First-principles data

transition-state theory on rev-vdW-DF2//r²SCAN+rVV10 gives the reaction GeH4(g) + Cl* → H* + GeH3Cl(g) (exchange with a surface group; the two bonds swap partners) at a surface Si atom on Cl-terminated Si(001)-(2×1) under −1.5% biaxial strain (A = 2.29 nm² per surface cell) (remark: not checked against measurements) a log10 r (r in s⁻¹ per free site), from the gas phase at 1 Torr and 400 °C of -8.3, a log10 r (r in s⁻¹ per free site), from the gas phase at 1 Torr and 600 °C of -5.7, a log10 r (r in s⁻¹ per free site), from the gas phase at 1 Torr and 800 °C of -3.9 and a log10 r (r in s⁻¹ per free site), from the gas phase at 1 Torr and 1000 °C of -2.7.
transition-state theory on RPBE//r²SCAN+rVV10 gives the etch step (*O)3Si(OH) + HF(g) → (*O)2SiF(OH) + *OH (HF breaking the Si-O back bond) on amorphous SiO$_{2}$ with an OH coverage of 4.1 nm⁻² (at one SiO₄ unit with initial-state Si–O distances of 1.59, 1.61, 1.64 and 1.65 Å, lateral cell area 1.45 nm²) (remark: r2SCAN+rVV10 missed its lab check on barriers; a higher saddle may lie on the way; one patch of a glass that a learned potential made; one site of one small amorphous model; the surface is metastable, as it has a lower form) a log10 r (r in s⁻¹ per free site) from the gas phase at 1 Torr, 25 °C of -15.9, a log10 r (r in s⁻¹ per free site) from the gas phase at 1 Torr, 250 °C of -8.2, a log10 r (r in s⁻¹ per free site) from the gas phase at 1 Torr, 600 °C of -3.9, a common logarithm of the elementary-step rate constant in s⁻¹ at 25 °C, referenced to the adsorbed state of -12.2, a common logarithm of the elementary-step rate constant in s⁻¹ at 250 °C, referenced to the adsorbed state of -1.5 and a common logarithm of the elementary-step rate constant in s⁻¹ at 600 °C, referenced to the adsorbed state of 4.2.
transition-state theory on RPBE//r²SCAN+rVV10 predicts that the etch step H2O2(g) → H2O (near the surface, with no covalent bond to it) + O (on the site's own Ge and its neighbour Si), with the surface's Ge-Si (the named bond) parted (the first reaction of H2O2 near the Ge-Si dimer bond of (*Si)2(*SiH)GeH) on Si0.5Ge0.5(100)-(2×1), with one H on each dimer atom (at a site where one Si atom starts bonded to H at 1.49, Ge at 2.38, Ge at 2.39, Ge at 2.44 Å, 1.22 nm² cell) (remark: r2SCAN+rVV10 missed its lab check on barriers; another bond may react more easily; one random arrangement of the alloy) has a log10 r (r in s⁻¹ per free site) from the gas phase at 1 Torr, 25 °C of -10.5, a log10 r (r in s⁻¹ per free site) from the gas phase at 1 Torr, 250 °C of -5.0 and a log10 r (r in s⁻¹ per free site) from the gas phase at 1 Torr, 600 °C of -1.8.